Computed values

TiN (Fm-3m), vacancy-mediated migration of iron, at a Ti lattice site with a paired Ti vacancy, rich limits bounded by the pure elements or by spontaneously forming vacancies, no competing compounds included by r2SCAN (remark: this method missed its lab check; diffusion in real samples may be far faster) => activation energy of diffusion with equilibrium vacancies, Ti-rich 5.39 eV, activation energy of diffusion with equilibrium vacancies, N-rich 3.18 eV
elementary step CH2CH* + * → CH2C* + H* on Ru(10-11) by rev-vdW-DF2 => d_TS(C-H), breaking bond 1.56 Å, abs(ν_imag) at the TS, rigid slab 765 cm^-1, net charge on the adsorbate at the saddle point (Bader partitioning) -0.48 e, zero-point energy contribution to the forward activation barrier -0.10 eV
o-ZrO2:Ge (Pca2₁, 12.5% of cations) with the dopants filling successive neighbouring cation planes stacked along [100], no applied stress, Zr28Ge4O64 supercell, polarity inversion in 32 f.u. via the lowest-energy unconstrained route found by LDA (remark: not checked against measurements) => energy barrier for polarization reversal 10.6 meV per formula unit
F-covered amorphous Al2O3 (7.2 F atoms/nm²), reaction Al* + 3 F* + HBr(g) → Al vacancy + AlF2Br(g) + HF(g) at a top Al atom (originally bonded to 2 O and 2 F), cell area 1.11 nm² by RPBE//r2SCAN+rVV10 (remark: r2SCAN+rVV10 missed its lab check on which materials etch; one patch of a glass that a learned potential made; the surface is metastable, as it has a lower form) => overall ΔE per removed atom 1.94 eV
amorphous SiO2 surface bearing 4.1 OH groups per nm², reaction Ru(PhEt)(Et-chd) → Ru(PhEt)* + Et-chd (with further changes of bonds; Ru(PhEt)(Et-chd) = (1-ethyl-1,4-cyclohexadiene)(ethylbenzene)ruthenium), A = 1.45 nm², P = 10 Pa by transition-state theory on rev-vdW-DF2//r2SCAN+rVV10 (remark: this method missed its lab check on sticking probabilities; a higher saddle may lie on the way; a lower path may exist; one patch of a glass that a learned potential made; other bonds change too; the products lie above the transition state; the slab has a lower form) => log10 γ (γ = reaction probability per collision) at 250 °C -10.0
activated complex through which BF3 and BCl3 exchange ligands in the gas phase to form BClF2 and BCl2F, spin multiplicity 1, reaction step 1/2 by ωB97X-D3(BJ) => B-F bond distance (bond that forms during the reaction) 1.65 Å, Mayer bond order (MBO) of the B–F bond created during the reaction 0.56
gas-phase reaction WCl4(OH)2 → WCl4(OH) + OH by a collision-limit estimate on r2SCAN-D4//PBE0-D3(BJ) (remark: not checked against measurements) => upper bound on log10(k∞/s⁻¹) at 200 °C -15.4, upper bound on log10(k∞/s⁻¹) at 300 °C -9.5, upper bound on log10(k∞/s⁻¹) at 400 °C -5.3
low-density non-crystalline InGaZnO4 (mass density 5.24 g/cm³), O atom (of a hydroxyl; neighbours Zn at 1.95 Å (which has 4 O), In at 2.19 Å (6 O); H at 0.963 Å; 0.96 Å from the defect) at interstitial H (charge -1; as a hydroxyl; nearest metals Zn at 2.5 Å, Ga at 2.7 Å, In at 2.9 Å, Ga at 3.3 Å and Ga at 3.6 Å) by r2SCAN (remark: not checked against measurements; a learned potential made the glass; metals trap two of the electrons, and in HSE06 such forms are almost never as stable as charge +1; includes a lasting rearrangement of the glass; without the cell's charged background, about 0.2 eV higher per unit of positive charge; with the core hole its sign may differ) => initial-state O 1s binding energy relative to the average for oxygen in the defect-free film 0.11 eV, O 1s BE shift (initial state only, same atom, defective minus pristine) 0.13 eV
H-passivated Si(001)-(2×1), reaction SiHSiH3(g) + H* → SiH2(SiH3)* (insertion in a surface bond) at a surface Si atom, surface supercell of 2.36 nm² by HSE06-D3(BJ)//r2SCAN+rVV10 (remark: not checked against measurements; a structure isn't fully relaxed) => overall reaction energy, from the separated reactants to the product -3.15 eV
dissociation step *Al(C2H5)2I → *Al(C2H5)I + *C2H5 on the Al-terminated (001) facet of theta-phase CuAl2 by optB88-vdW//rev-vdW-DF2 (remark: the same calculation in rev-vdW-DF2 missed its lab check) => transition-state energy relative to the adsorbed reactant 0.35 eV, E_TS − E(gas-phase reactant) -1.29 eV
gaseous ZrI3, name: zirconium triiodide by CCSD(T)//ωB97X-D3(BJ) (remark: not checked against measurements; a ground state's spin is unsure; probably a little low, as the bonds to iodine come out too short) => vertical electron detachment energy of the anion 1.83 eV
Heusler Ni2NbGa, relaxed using the r2SCAN functional by LAK + Boltzmann transport with a constant relaxation time (remark: the same calculation in r2SCAN missed its lab check on Hall coefficients for a constant mean free path; the lattice has imaginary phonons at 295 K in one or more functionals) => ordinary Hall coefficient R_0 in the weak-field limit at 295 K (negative for electron-like carriers) 1.66 ×10⁻¹⁰ m³/C
InN, chromium at an interstitial site by r2SCAN (remark: a lower state may be missing) => no. of unpaired electrons for defect charge +3 3, local magnetic moment on the Cr atom in charge state +3, within its PAW sphere 2.44 Bohr magnetons
dissociative electron attachment to gas-phase BCl(NH2)2 yielding Cl⁻ and B(NH2)2 by B2GP-PLYP-D3(BJ)//ωB97X-D3(BJ) (remark: not checked against measurements) => 0 K thermochemical limit for the reaction 1.73 eV
Pbcn-phase ZrO2 with In and Ta substituting 6.25% and 6.25% of the cations, respectively, σ = 0, single SQS configuration, Zr28In2Ta2O64 by HSE06 on r2SCAN+rVV10 geometries (remark: not checked against measurements) => E − E_Pca2_1 22.1 meV per formula unit
gaseous SiFClBr2⁻, doublet, anion of: dibromochlorofluorosilane by ωB97X-D3(BJ) => net Hirshfeld charge on the Si atom 0.18 e, net Hirshfeld charge on the F atom -0.24 e, net Hirshfeld charge on the Cl atom -0.23 e, Hirshfeld charge on each Br atom -0.35 e, Hirshfeld N_α − N_β for the Si atom 0.48, Hirshfeld N_α − N_β for the F atom 0.02
elementary step Al(C2H5)F2* → Al(C2H5)F* + F* on the Al-terminated (110) surface of γ-TiAl by RPBE//rev-vdW-DF2 (remark: this method puts whole depositions too far uphill) => reaction energy with each species adsorbed separately 0.44 eV
Al3Zr (I4/mmm), random distribution of interstitial oxygen, D0₂₃-type, 5.8 for every 100 host lattice sites, no phonons, directionally averaged by r2SCAN + Kubo-Greenwood on PBEsol geometries (remark: not checked against measurements) => electrical resistivity in the T → 0 limit 142 μΩ-cm, concentration-normalised residual resistivity of the defects 25 μΩ cm per % of sites
reaction Si2H6* + Br* → SiH3SiH2* + HBr* on Si-terminated ZrSi2(021) (axes c < a < b) by optB88-vdW//rev-vdW-DF2 (remark: not checked against measurements; a pose with a barely broken bond is lower) => reaction energy with each species adsorbed separately 0.70 eV
Al_Ru in a-Ru72B28, averaged over sites by PBEsol on r2SCAN geometries (remark: the same calculation in r2SCAN missed its lab check; a learned potential made the glass; some hops differ from the host atom's; sites were chosen for an easy hop of the host's atom) => activation energy offset from ruthenium self-diffusion by vacancy hopping (migration energy difference minus vacancy binding energy) -0.64 eV
gas-phase reaction Zn(OEt)2 + H2S → Zn(OEt)(SH) + EtOH by r2SCAN-D4//PBE0-D3(BJ) (remark: not checked against measurements; the reactants first form a complex; the barrier from the reactants' complex may be much higher) => enthalpy of activation, ΔH‡, at T = 298 K for a single step, with separated reactants as the zero of enthalpy -30.6 kJ mol⁻¹
monoclinic HfO2, boron at an interstitial site, charge +1, atom: Hf with 7 O at 2.04 to 2.19 Å and 1 B at 2.57 Å, 2.6 Å from the defect by PBEsol ΔSCF on r2SCAN geometries (remark: such values missed their lab check, which had only other elements; the frozen core may make Hf's shifts 10 to 20% too large) => ΔE_B(Hf 4f) relative to the perfect crystal 0.36 eV
adsorbed W6 cluster on otherwise adsorbate-free wurtzite ZnO(10-10), no reaction with the surface by rev-vdW-DF2 (remark: the same calculation in r2SCAN+rVV10 missed its lab check; a larger cell may hold a lower, longer shape; rests on an intact structure that is metastable against reacting with the surface; the flat form isn't level) => energy of the heaped or upright form less the flat-lying form -1.45 eV
the reaction C2H5* → C2H4* + H* on Si-terminated MnP-type RhSi(011) (axes b < a < c) by r2SCAN+rVV10//rev-vdW-DF2 (remark: not checked against measurements) => reaction energy with each species adsorbed separately 0.60 eV